formula  space group  case  method  remark  result
TaCl5 adsorbed on amorphous Al2O3 with 7.2 F per nm²  -  coverage 0.90 per nm², intact  r2SCAN+rVV10  not checked against measurements; one small patch, and a learned potential made the glass; the surface is metastable, as it has a lower form; a bond of the surface opens  E_slab+ads − E_slab − E_ads,free -1.49 eV
surface reaction CCCHCHCHCO_ads → CCHCHCHCC_ads + O_ads on single-crystal Cu(111)  -  -  rev-vdW-DF2  this method missed its lab check  transition-state energy relative to the adsorbed reactant 1.17 eV
clean (010)-oriented NiSi surface (Pnma convention, b shorter than a and c)  -  surface Ni atom (bonded to 4 Si, and to 2 C of the adsorbate; 0.3 Å above the adsorbate-free surface's top heavy atom) beside intact adsorbed thiophene, 0.89 nm⁻² coverage  r2SCAN ΔSCF on r2SCAN+rVV10 geometries  its lab check passed, but had no case like this; the thin slab distorts; the surface is metastable, as it has a lower form; its calibration, in a metal, may not carry over  Ni 2p3/2 binding energy (referenced to the Fermi level, calibrated to one measured line) 853.23 eV
C on S's site in free-standing monolayer MoS2 (2H) under 2% biaxial tension  -  -  HSE06  not checked against measurements  formation energy when neutral (from graphite and α-S) 3.95 eV
gas-phase reaction ZrCl(OiPr)3 → Zr(OiPr)3 + Cl  -  -  r2SCAN-D4//PBE0-D3(BJ)  not checked against measurements  BDE at 298 K 506.2 kJ/mol
substrate-free ZrO2 film 3 cation layers thick, cut parallel to the (101) plane of the tetragonal P42/nmc crystal  -  indices based on a 3.6 × 3.6 × 5.2 Å unit cell, F substituted for 4 O per 45 Å² on each face, 2 F per O removed  r2SCAN+rVV10  not checked against measurements; it may have no barrier to the lower form; only metastable  mean Bader charge of the cations in cation layer 1, counted inward from the surface and averaged over the two faces 2.74 e; mean Bader charge of the cations in cation layer 2, counted inward from the surface and averaged over the two faces 2.70 e
In-Zn-O in the amorphous phase (In:Zn at. ratio 1:3)  -  Zn atom (bonded to 3 O and 1 H; to 4 O without the defect; 1.68 Å from the defect) at an O vacancy holding one H (charge -1; as H on metal; the missing O was bonded to 4 Zn; nearest metals Zn at 1.3 Å, Zn at 1.7 Å, Zn at 1.7 Å, Zn at 2.8 Å and In at 3.3 Å)  HSE06 on r2SCAN geometries  such values missed their lab check; a learned potential made the glass; it may ionize in a larger cell; metals trap two of the electrons, and in HSE06 such forms are almost never as stable as charge +1; includes a lasting rearrangement of the glass  ⁶⁷Zn quadrupole coupling constant (C_Q) 10.1 MHz
In-Ga-O in the amorphous phase (In:Ga at. ratio 1:2)  -  O atom (bonded to 1 In and 2 Ga; 3.96 Å from the defect) at interstitial H (charge -1; as a hydroxyl; nearest metals Ga at 2.3 Å, Ga at 2.6 Å, Ga at 2.7 Å, In at 2.8 Å and Ga at 3.1 Å)  r²SCAN  such values missed their lab check; a learned potential made the glass; metals trap two of the electrons, and in HSE06 such forms are almost never as stable as charge +1; includes a lasting rearrangement of the glass  electric quadrupole coupling constant C_Q of the O-17 nucleus 5.17 MHz; EFG tensor asymmetry 0.12
gas-phase reaction SiF2Cl2 → SiF2Cl + Cl  -  -  CCSD(T)//PBE0-D3(BJ)  -  BDE at 298 K 477.7 kJ/mol
MoN  Pnma  interstitial Co  optB86b-vdW on r2SCAN geometries  not checked against measurements; the perfect host can distort, which makes this less sure  solution energy of Co relative to bulk Co 3.59 eV
rhombohedral lanthanum aluminium oxide  -  lanthanum–oxygen divacancy, ground-state configuration in each charge state  DD-r2SCAN  rough, as the host's stress is far from linear; depends on the cell's size; not checked against measurements  algebraically smallest eigenvalue of P_ij, the elastic dipole tensor, in the +1 charge state with E_F at the valence-band edge (positive if the crystal expands) -4.3 eV; middle principal elastic dipole moment at charge +1, Fermi level at VBM (sign convention: positive expands the crystal) 1.9 eV; maximum eigenvalue of the elastic dipole tensor P_ij for q = +1 and E_F = E_VBM (positive = expansive) 12.2 eV
bare Mo(110) surface  -  surface Mo atom (bonded to 10 Mo, and to Cl and Hf of the adsorbate; 0.1 Å above the adsorbate-free surface's top heavy atom; one of 3 alike) beside the adsorbed product of the step HfCl4 → HfCl3* + Cl*, 0.89 nm⁻² coverage  r2SCAN ΔSCF on r2SCAN+rVV10 geometries  its lab check passed, but had no case like this; the product may have lower forms  Mo 3d5/2 binding energy (referenced to the Fermi level, calibrated to one measured line) 227.77 eV; ΔE_B(Mo 3d5/2) relative to the substrate line -0.12 eV; Mo 3d5/2 XPS shift due to initial-state effects, measured from the substrate's own peak -0.01 eV; final-state term of ΔE_B(Mo 3d5/2) relative to the substrate peak -0.11 eV
gaseous Al(OMe)2  -  name: dimethoxoaluminium  B2GP-PLYP-D3(BJ)//ωB97X-D3(BJ)  not checked against measurements  ionisation energy (vertical) 8.03 eV; adiabatic ionisation potential (AIP) 6.75 eV; electron affinity (vertical) 0.97 eV; AEA 1.37 eV; E(neutral) − E(anion) at the anion's equilibrium geometry 1.75 eV
methylated amorphous SiO2 (a model of SiOCH), with 2.8 Si-CH3 and 1.4 OH per nm², carrying the product of O-H* + Ru(PhEt)(Et-chd) → O-Ru(PhEt)(Et-chd·H)*  -  reaction Ru(PhEt)(Et-chd·H)* + H2 → RuH(PhEt)* + Et-chd·H2, 1.45 nm² cell  r2SCAN+rVV10  one patch of a glass that a learned potential made; the slab may have a lower form  Ru–H bond length of the newly formed bond in the product 1.60 Å
gas-phase dissociative electron attachment e⁻ + SiH2(OSiMe3) → SiH2⁻ + OSiMe3  -  -  CCSD(T)//ωB97X-D3(BJ)  not checked against measurements  thermochemical threshold at 0 K 3.47 eV
oxidation of the Ga–Sb bond in the GaSb cluster model GaCl2(H2O)-SbH2 by H2O2 in aqueous solution  -  multistep oxidation in 1 M etchant with 3 extra explicit solvent waters  ωB97M-V/SMD//B3LYP-D4  this method missed its lab check; probably too high, as this functional overestimates saddles with a long O-O bond; includes the metal's uptake of water; the metal may hold too few waters  Gibbs energy of the first transition state relative to the separated reactants (Sb-O forms, O-O breaks and 4 H transfers, 25 °C) 111.2 kJ/mol
low-density a-InGaZnO4 model with ρ = 5.53 g·cm⁻³  -  metal atom (of those within 4 Å) whose 1s level changes most at interstitial H (charge +1)  HSE06 ΔSCF on r2SCAN geometries  not checked against measurements; a learned potential made the glass; without the cell's charged background, about 0.2 eV higher per unit of positive charge; some sites include a lasting rearrangement of the glass  site-averaged In 3d CLS in 5-fold oxygen coordination (7 sites, site BE minus mean In BE in the defect-free film) 0.41 eV; site-averaged In 3d CLS in 6-fold oxygen coordination (4 sites, site BE minus mean In BE in the defect-free film) -0.05 eV
H-covered Ge(110)  -  reaction SnCl2(g) + H* → SnHCl2* (insertion in a surface bond) at a surface Ge atom, 1.36 nm² cell  rev-vdW-DF2//r2SCAN+rVV10  not checked against measurements  adsorption energy prior to reaction, negative for binding -0.60 eV; overall reaction energy, from the separated reactants to the product -0.41 eV
OH-terminated amorphous HfO2 (6.7 OH nm⁻²)  -  reaction [CH3O3S]* + Hf(NMe2)4 → NMe2* + [CH3O3S]Hf(NMe2)3* (Hf(NMe2)4 = tetrakis(dimethylamido)hafnium) at a full inhibitor layer of methanesulfonic acid (bound by MeSO3H + OH* → CH3SO3* + H2O; 4.2 per nm²), surface cell area 1.19 nm²  ωB97M-V//r2SCAN+rVV10  not checked against measurements; from a constrained structure, not a true saddle; one patch of a glass that a learned potential made; the constraint may raise the top  transition-state energy relative to the separated reactants 0.81 eV; surface reaction barrier starting from the adsorbed state 1.86 eV
the reaction C2H4* + O* → CH2CH* + OH* on Ir(211)  -  -  RPBE//rev-vdW-DF2  not checked against measurements  reaction energy for separately adsorbed reactants and products -0.07 eV
TiN  Fm-3m  in uniaxial strain normal to (110), lateral lattice held  r²SCAN  run without spin, though a magnetic state lies lower at the highest stress  minimum eigenvalue of the acoustic tensor at 6% tensile strain 146.0 GPa
NiI2* → NiI* + I* on Al/Ni-terminated NiAl(110)  -  -  harmonic transition-state theory on rev-vdW-DF2  this method missed its lab check on barriers  decadic logarithm of the forward rate coefficient in s⁻¹ at 200 °C 8.3; decadic logarithm of the forward rate coefficient in s⁻¹ at 300 °C 9.1; decadic logarithm of the forward rate coefficient in s⁻¹ at 400 °C 9.6; common logarithm of the rate constant of the back reaction in s⁻¹ per site, at 300 °C and unit coverages 11.1
GaAs (gallium monoarsenide)  -  substitutional F impurity at the As site, 1×10²⁰ cm⁻³ neutral defects, fluorine relaxed off-site into a vacancy–interstitial-like configuration  r2SCAN + T-matrix and Boltzmann transport  this method missed its lab check  average defect scattering rate of 0.5 THz phonons from mass contrast alone 0.0068 ns⁻¹; average defect scattering rate of 1 THz phonons from mass contrast alone 0.12 ns⁻¹; average defect scattering rate of 1.5 THz phonons from mass contrast alone 0.69 ns⁻¹; average defect scattering rate of 2 THz phonons from mass contrast alone 3.7 ns⁻¹; average defect scattering rate of 3 THz phonons from mass contrast alone 17 ns⁻¹; average defect scattering rate of 4 THz phonons from mass contrast alone 5.7 ns⁻¹
the gas-phase reaction ZrCp(NMe2)3 + H2O → ZrCp(NMe2)2(OH) + HNMe2  -  -  ωB97M-V//PBE0-D3(BJ)  not checked against measurements  enthalpy change of the reaction at 298 K -62.4 kJ/mol; free energy change ΔG for the reaction at 298 K, 1 bar -71 kJ/mol; free energy change ΔG for the reaction at 500 K, 1 bar -78 kJ/mol; free energy change ΔG for the reaction at 700 K, 1 bar -86 kJ/mol